DFT (PBEsol) predicts that Br3Cl2IIn2Mg2 (No. 69) has an orientationally averaged electronic relative permittivity εr,∞ of 4.910 and a n∞ (orientational average) of 2.216.
N12 predicts that MgSiF6 (magnesium hexafluorosilicate) (No. 225) has an orientationally averaged electronic relative permittivity εr,∞ of 1.779, a n∞ (orientational average) of 1.334 and an optical birefringence (extraordinary minus ordinary) of 0.000.